Simulation summary

Task: estimate the r2SCAN+U+rVV10 result for Cu$_{2}$CoBr$_{6}$ (Ibam).
Answer: mean Bader basin volume V$_{Bader}$ of Cu 13.5 Å³, mean Bader basin volume V$_{Bader}$ of Co 13.6 Å³ and mean Bader basin volume V$_{Bader}$ of Br 33.9 Å³

Task: estimate the r2SCAN result for VMnAlB$_{2}$ (Amm2).
Answer: mean Bader basin volume V$_{Bader}$ of V 9.8 Å³, mean Bader basin volume V$_{Bader}$ of Mn 11.2 Å³, mean Bader basin volume V$_{Bader}$ of Al 8.9 Å³ and mean Bader basin volume V$_{Bader}$ of B 10.0 Å³

Q: What does r2SCAN give for Li2O (Pnma)?
A: The mean Bader basin volume V$_{Bader}$ of Li is 2.9 Å³ and the mean Bader basin volume V$_{Bader}$ of O is 17.0 Å³.

Task: estimate the r2SCAN result for Nb$_{5}$Mo$_{4}$Mn (P4/mmm).
Answer: mean Bader basin volume V$_{Bader}$ of Nb 15.3 Å³, mean Bader basin volume V$_{Bader}$ of Mo 18.2 Å³ and mean Bader basin volume V$_{Bader}$ of Mn 15.2 Å³

Q: What does r2SCAN give for Sc$_{2}$IrGa$_{6}$ (Cmmm)?
A: The mean Bader basin volume V$_{Bader}$ of Sc is 11.8 Å³, the mean Bader basin volume V$_{Bader}$ of Ir is 22.2 Å³ and the mean Bader basin volume V$_{Bader}$ of Ga is 17.9 Å³.

Task: estimate the r2SCAN result for Sc6NiZn5 (Cmmm).
Answer: mean Bader basin volume V$_{Bader}$ of Sc 12.0 Å³, mean Bader basin volume V$_{Bader}$ of Ni 24.3 Å³ and mean Bader basin volume V$_{Bader}$ of Zn 23.8 Å³

Q: What does r2SCAN give for Ca$_{5}$(AsO$_{4}$)$_{3}$F (calcium arsenate fluoride) (P$\bar{1}$)?
A: The mean Bader basin volume V$_{Bader}$ of Ca is 12.0 Å³, the mean Bader basin volume V$_{Bader}$ of As is 7.6 Å³, the mean Bader basin volume V$_{Bader}$ of O is 15.0 Å³ and the mean Bader basin volume V$_{Bader}$ of F is 17.2 Å³.

Q: What does r2SCAN+rVV10 give for In$_{2}$SnBi (Pmmn)?
A: The mean Bader basin volume V$_{Bader}$ of In is 25.1 Å³, the mean Bader basin volume V$_{Bader}$ of Sn is 29.2 Å³ and the mean Bader basin volume V$_{Bader}$ of Bi is 32.2 Å³.